Calculated properties

GaP in F-43m, Sb on P's site at the antiphase boundary on (110), after sliding sideways from the ideal structure, charge 0, relative to its site in the bulk by r²SCAN (VASP) (remark: not checked against measurements; the reference site may not be converged) → E_seg (1.0 Å from the fault midplane, coordinated by 1 P + 3 Ga) -0.201 eV, site energy ΔE for 4-fold Ga coordination, 2.9 Å from the central plane of the planar defect 0.095 eV, site energy ΔE for 4-fold Ga coordination, 4.8 Å from the central plane of the planar defect -0.027 eV, site energy ΔE for 4-fold Ga coordination, 6.8 Å from the central plane of the planar defect 0.081 eV
the reaction acac* + CH3OH* → Hacac* + CH3O* on Mo(111), Hacac: acetylacetone (enol), acac: acetylacetonate by RPBE//rev-vdW-DF2 (remark: the saddle has no imaginary mode on a rigid slab) → Ea relative to separately adsorbed reactants 0.22 eV
undercoordinated Si atom with one dangling bond and one bond each to Ge, O and Si in the vicinity of the interface of SiO2 with strained Si0.5Ge0.5(001) lattice-matched to Si, 0.7 Å into the Si0.5Ge0.5 from interface 2, total charge 0, reaction: Si• + H2O → Si-OH + H by LC-ωPBE (remark: one path at one site in one model; the released atom ends up bonded, not free; not checked against measurements) → initial-state energy, EIS, with the lone neutral dangling bond and H2O in the gas phase as the energy zero 0.99 eV, apparent reaction barrier measured from the isolated neutral dangling bond and gaseous H2O 1.10 eV, ΔEFS vs. DB⁰ + H2O(g) 0.17 eV
a-Ta2O5 with a surface OH coverage of 4.7 per nm², reaction [C4H9S]* + MoO2Cl2 → Cl* + [C4H9S]MoO2Cl at a full inhibitor layer of butanethiol (bound by BuSH + OH* → C4H9S* + H2O; 3.1 per nm²), less one molecule per cell,, 1.27 nm² cell, gas at 10 Pa by transition-state theory on HSE06-D3(BJ)//r²SCAN+rVV10 (remark: not checked against measurements; one patch of a glass that a learned potential made; the slab has a lower form; with estimated vibrations) → log10 of the net rate per site in s⁻¹ at 250 °C, ignoring competing reactions 4.2, log10 of the net rate per site in s⁻¹ at 400 °C, ignoring competing reactions 3.9, log10 of the net rate per site in s⁻¹ at 550 °C, ignoring competing reactions 3.3
α-Al2O3 in R-3c, Os on Al's site, net spin 1 μB at charge -4 and 2 μB at charge -5, in a metastable form at charge -4 by HISS (remark: one charge is never the lowest (negative U); the same atoms are lower as another defect; an unsure charge correction; such values missed their lab check) → emission linewidth at 0 K for hole capture by the -5 charge state 0.62 eV
clean (110) surface of tungsten, dicarbonyl(cyclopentadienyl)cobalt adsorbed, 1.13 nm² cell by optB88-vdW//r²SCAN+rVV10 (remark: not checked against measurements; the adsorbed molecule has a nearly broken bond) → adsorption energy for molecular (undissociated) adsorption, negative if favourable -4.13 eV
insertion channel of the gas-phase SiCl2 + WCl5 reaction leading to W(SiCl3)Cl4 by r²SCAN-D4//ωB97X-D3(BJ) (remark: the same calculation in ωB97M-V missed its lab check on transition metals' reaction enthalpies; strong spin-orbit coupling is left out) → reaction enthalpy ΔHr (298 K) -159.3 kJ/mol
O adsorbed on clean Cu(110), coverage 16.7 nm⁻², removal of one surface atom as Cu(g), 0.72 nm² cell by RPBE//r²SCAN+rVV10 (remark: not checked against measurements; a rebuilt layer, which a real surface needn't reach; an upper bound; r2SCAN+rVV10's magnetism here may be an artefact) → lowest removal energy found among the sites, with any ligands supplied by the surface 3.33 eV
added Mg atom in a-MgSiO3, mean over cells' lowest sites by r²SCAN+rVV10 on r²SCAN geometries (remark: not checked against measurements; a learned potential made the glass; a charge between them is left out, as it didn't stay on the guest) → ε(+2/0) − Ev 3.20 eV
amorphous InGaZnO4 with a low mass density of 5.53 g cm⁻³, O atom (bonded to 2 In and 1 Zn; 3.34 Å from the defect) at interstitial H (charge -1; as H on metal; nearest metals Zn at 1.7 Å, In at 1.9 Å, Zn at 2.9 Å, In at 2.9 Å and In at 3.4 Å) by r²SCAN (remark: not checked against measurements; a learned potential made the glass; usually not the lowest form at this charge; without the cell's charged background, about 0.2 eV higher per unit of positive charge; with the core hole its sign may differ) → O 1s BE shift (initial state only) vs. mean O BE of the defect-free film -0.45 eV, initial-state contribution to the O 1s binding energy shift, referenced to the same atom with no defect present -0.23 eV
Re in #194, Sn on Re's site at the I2 stacking fault on (0001) by PBEsol on r²SCAN geometries (remark: not checked against measurements; the reference site may not be converged) → ΔE_seg (site adjacent to the fault plane, nearest position, negative = segregation favored) -0.030 eV, E_seg at the most stable site near the fault, negative for binding -0.086 eV
germanium (100)-(2×1) surface passivated with one SH and one H per dimer, SH groups in a line on one side of the dimer row, reaction S-H* + MoO2Cl2 → S-MoO2Cl* + HCl (first ligand exchange), 1.28 nm² cell by transition-state theory on rev-vdW-DF2//r²SCAN+rVV10 (remark: r2SCAN+rVV10 missed its lab check on barriers) → log₁₀ of the first-order rate constant for reaction from the adsorbed state, in s⁻¹, at 300 °C 7.4, log₁₀ of the first-order rate constant for reaction from the adsorbed state, in s⁻¹, at 400 °C 8.1
a-SiO2 with a surface OH coverage of 4.1 per nm², reaction [C6H6N]* + MoO2Cl2 → Cl* + [C6H6N]MoO2Cl at a full inhibitor layer of aniline (bound by aniline + OH* → C6H6N* + H2O; 3.4 per nm²), less one molecule per cell,, 1.45 nm² cell by optB88-vdW//r²SCAN+rVV10 (remark: not checked against measurements; one patch of a glass that a learned potential made; the slab has a lower form) → saddle-point energy relative to the isolated reactants 0.71 eV, activation energy from the adsorbed state 1.52 eV, final-state energy with products adsorbed, relative to reactants at infinite separation -0.12 eV, reaction energy between isolated reactants and isolated products 0.84 eV
P6_3mc ZnO, (0001) film at -3% biaxial strain by r²SCAN+rVV10 → (Z*11 + Z*22)/2 of Zn, mean, with axis 3 along c 2.04 e, mean transverse (Born) effective charge Z*T of Zn for displacement and polarization along c 2.18 e, (Z*11 + Z*22)/2 of O, mean, with axis 3 along c -2.04 e, mean transverse (Born) effective charge Z*T of O for displacement and polarization along c -2.18 e
an adlayer of CN on Al-terminated θ-CuAl2(001), 1.46 nm² cell by RPBE//rev-vdW-DF2 (remark: not checked against measurements; the surface itself rearranges; at best metastable in rev-vdW-DF2; may be far too high, as forms that rebuild the surface were set aside) → adsorbate formation energy, averaged over all adsorbates at 10.9/nm², with respect to CH4(g), NH3(g) and H2(g) 3.14 eV, adsorbate formation energy, averaged over all adsorbates at 12.3/nm², with respect to CH4(g), NH3(g) and H2(g) 3.26 eV
the gas-phase ion-pair formation e⁻ + B2Cl4 → BCl2BCl⁺ + Cl⁻ + e⁻, parent molecule: diboron tetrachloride by CCSD(T)//ωB97X-D3(BJ) (remark: not checked against measurements) → thermochemical onset at 0 K 8.75 eV
additional Mg atom in organosilicate glass (SiCOH) with a 25% fraction of CH2 bridging groups, charge +2, mean over cells' lowest sites by r²SCAN (remark: this method missed its lab check; the glass is a bond-switching model) → d_min(Mg–X), X = any neighbouring atom 2.00 Å
reaction Ir(acac)3(g) + 9/2 H2(g) → Ir(s) + 3 CH3CHCH2(g) + 3 CH2CO(g) + 3 H2O(g), acac: acetylacetonate by rev-vdW-DF2 (remark: this method missed its lab check, putting depositions too far uphill) → electronic energy of reaction 2.80 eV, ΔG_rxn (200 °C, each gas at 1 bar) -0.78 eV, ΔG_rxn (300 °C, each gas at 1 bar) -1.57 eV, ΔG_rxn (400 °C, each gas at 1 bar) -2.34 eV
4H-SiC in #186, boron substitutional on carbon adjacent to a boron substitutional on carbon, 4H polytype, charge +1, spin 1/2, on the quasi-cubic site of C and the quasi-cubic site of C, about C1 symmetry, nucleus: B with 4 Si at 1.94 to 2.12 Å, part of the defect and with the most spin by r²SCAN on HSE06 geometries (remark: probably depends on the cell's size; in a test radical the isotropic part was over 25% off the all-electron value) → ¹¹B Fermi contact term A_iso 16.2 MHz, A_dip(¹¹B) (A∥ = A_iso + 2A_dip) 8.81 MHz
gaseous CoH2F, name: fluorodihydridocobalt by ωB97M-V//ωB97X-D3(BJ) (remark: not checked against measurements; a structure keeps a stray imaginary mode; not a one-electron transition, so may not be a spectrum's first strong band) → vertical electron detachment energy of the anion 3.34 eV
gas-phase reaction Ti(NMe2)3(OSiMe3) → Ti(NMe2)3 + OSiMe3 by PBE0-D3(BJ) (remark: not checked against measurements) → bond dissociation enthalpy (BDE) at 298 K 501.5 kJ/mol, ΔS(298 K, 1 bar) for the reaction 181 J/(mol K)
bare Ru(0001), Cl atom (in ClTi; bonded to Ti) of the adsorbed product of the step TiCl2* → TiCl* + Cl* (earlier: TiCl4 dissociates at its bond to Cl, then the fragment gives Cl to the face), coverage 0.99 per nm² by r²SCAN+rVV10 (remark: the product may have lower forms) → length of the Cl–Ti bond 2.24 Å, z − z(top heavy atom of the adsorbate-free surface) 4.0 Å
polar dissociation of an isolated CFClBrI molecule to CClBrI⁺ and F⁻ by electron impact by PBE0-D3(BJ)//ωB97X-D3(BJ) (remark: not checked against measurements) → thermochemical onset at 0 K 8.77 eV
amorphous 1:3:6 indium-gallium-zinc oxide, O atom (bonded to 1 In, 1 Ga and 1 Zn at 1.83 to 2.09 Å) (the higher in coupling of 2 such), defect-free, quenched sample 4 by HSE06 on r²SCAN geometries (remark: such values missed their lab check; a learned potential made the glass) → ¹⁷O C_Q 5.60 MHz
bare RuAl(110), surface Ru atom (bonded to H, 6 Al and 4 Ru; level with the adsorbate-free surface's top heavy atom; one of 2 alike) beside intact adsorbed HNEt2, coverage 1.00 per nm² by PBEsol ΔSCF on r²SCAN+rVV10 geometries (remark: its lab check passed, but had no case like this; its calibration, in a metal, may not carry over) → Ru 3d5/2 BE (vs. EF, one-point calibration to experiment) 278.58 eV
a-Ga-Zn-O (cation ratio Ga:Zn = 2:1), Ga atom (bonded to 5 O; 3.84 Å from the defect) at an O vacancy holding two H (charge 0; as two H on metals; the missing O was bonded to 3 Ga; nearest metals Ga at 1.6 Å, Ga at 2.2 Å, Ga at 3.1 Å, Zn at 3.2 Å and Ga at 3.3 Å) by r²SCAN (remark: such values missed their lab check; a learned potential made the glass) → ⁷¹Ga C_Q 17.4 MHz, asymmetry parameter η of the electric field gradient tensor 0.81
one Cl atom replacing one O atom in amorphous In-Ga-Zn oxide (In:Ga:Zn atomic ratio 2:2:1), Fermi level at the conduction band minimum, against ½Cl2 and ½O2 by HSE06 (remark: a learned potential made the glass; not checked against measurements; some of its traps are shallow in r2SCAN, and may ionise in a larger cell) → site-to-site variation (standard deviation) of ΔHf for the defect with charge -1 0.66 eV
wurtzite AlN with Ga on 16.7% of the cation sites and Y on 16.7% of the cation sites, stress-free, one quasi-random Al32Ga8Y8N48 cell by r²SCAN+rVV10 → effective coordination of Al atoms 4.0, mean bond length at Al sites 1.908 Å, effective coordination of Ga atoms 4.0, mean bond length at Ga sites 1.963 Å, effective coordination of Y atoms 4.0, mean bond length at Y sites 2.205 Å
TiN(111), with a full layer of O in the places of the next N, and H on one O in three, surface O atom (bonded to 3 Ti, and to Hf of the adsorbate; 0.2 Å above the adsorbate-free surface's top heavy atom) beside intact adsorbed HfI4, coverage 1.08 per nm² by RPBE ΔSCF on r²SCAN+rVV10 geometries (remark: its lab check passed, but had no case like this; an idealized termination) → O 1s BE (vs. EF, one-point calibration to experiment) 531.19 eV
Nb in Im-3m, H migration by the interstitial mechanism by PBEsol on rescaled r²SCAN geometries (remark: the same calculation in r2SCAN missed its lab check on activation energies) → classical energy barrier to three-dimensional migration (no ZPE) 0.15 eV, Em for 3D diffusion (incl. r2SCAN ZPE) 0.11 eV
pristine Cu2O(111), ordered monolayer of the sulfonic acid C6H6O3S (R-SO3H → RSO3* + H*, R = phenyl, H* on a surface anion) by optB88-vdW on rev-vdW-DF2 geometries (remark: this kind of calculation missed its lab check; a non-stoichiometric surface may be more stable; at one density or more, not every molecule is bonded to the surface; at one density or more, protons moved, so the layer isn't quite the equation's product; at one density or more, includes a rearrangement of the surface) → energetically most favourable coverage on a per-molecule basis, of 3.23 and 4.84 3.23 molecules/nm²
polar orthorhombic (Pca21) HfO2 with Ti on 12.5% of the cation sites, stress-free, one quasi-random Hf28Ti4O64 cell, single domain, axis 1 the long one and 3 along the polarization as counted from fluorite by LDA (remark: not checked against measurements; functionals disagree widely) → piezoelectric strain constant d33 -2.3 pm/V, effective piezoelectric coefficient d33,f of a clamped film along c -3.99 pm/V